Simulation summary

crystal & system & functional & remark & result \\
\hline
thermal ALD of TiSi$_{2}$ on Si/Ti-terminated C54-TiSi$_{2}$(131) (axes a < b < c) from Ti(CH$_{3}$)Cl$_{3}$, then Si$_{2}$H$_{6}$ & doses: 10 Pa for 2 s then 100 Pa for 10 s, with 5 s purges & a mean-field microkinetic model on r2SCAN+rVV10//rev-vdW-DF2 (worse than guessing on published processes) & this model missed its lab check; growth from the precursor alone may be false; the model has no sink for the precursor's carbon, so any that stays limits growth; saturation is unsure, as dense layers rebuild the surface; no growth of TiSi2, with solid SiC favoured; that may be false, as this functional puts deposition too far uphill & net Si growth per cycle (100 °C) 0.00 atoms/nm²; net Ti growth per cycle (100 °C) 0.00 atoms/nm² \\
thermal atomic layer deposition of Ti$_{5}$Si$_{3}$ from Ti(C$_{6}$H$_{6}$)$_{2}$ followed by SiH$_{3}$CH$_{3}$ on the mixed Si/Ti-terminated Ti$_{5}$Si$_{3}$(0001) surface & doses: 10 Pa for 2 s then 100 Pa for 10 s, with 5 s purges & a mean-field microkinetic model on RPBE//rev-vdW-DF2 (worse than guessing on published processes) & this model missed its lab check; growth from the precursor alone may be false; the model has no sink for the precursor's carbon, so any that stays limits growth; no growth of Ti5Si3, with solid Ti8C5 favoured; that may be false, as this functional puts deposition too far uphill & net Si growth per cycle (200 °C) 0.00 atoms/nm²; net Ti growth per cycle (200 °C) 0.0079 atoms/nm² \\
Co(tmeda)Cl$_{2}$/SiH$_{2}$I$_{2}$ thermal ALD of CoSi$_{2}$ on Si-terminated CoSi$_{2}$(111) & doses: 10 Pa for 2 s then 100 Pa for 10 s, with 5 s purges, tmeda: tetramethylethylenediamine & a mean-field microkinetic model on optB88-vdW//rev-vdW-DF2 (worse than guessing on published processes) & this model missed its lab check; growth from the precursor alone may be false; the precursor already loosens a ligand as it lands; the model has no sink for the precursor's carbon, so any that stays limits growth; some by-products' volatility is assumed; saturation is unsure, as dense layers rebuild the surface; no growth of CoSi2; that may be false, as this functional puts deposition too far uphill & net Si growth per cycle (300 °C) 0.012 atoms/nm² \\
thermal atomic layer deposition of WSi$_{2}$ from W(CO)$_{6}$ followed by Si$_{3}$H$_{8}$ on the Si-terminated (112) surface of tetragonal WSi$_{2}$ & doses: 10 Pa for 2 s then 100 Pa for 10 s, with 5 s purges & a mean-field microkinetic model on optB88-vdW//rev-vdW-DF2 (worse than guessing on published processes) & this model missed its lab check; growth from the precursor alone may be false; the model has no sink for the precursor's carbon, so any that stays limits growth; saturation is unsure, as dense layers rebuild the surface; unlimited, CVD-like growth from an endless supply of gas; not yet steady & net Si growth per cycle (400 °C) 33 atoms/nm²; net W growth per cycle (400 °C) 17 atoms/nm² \\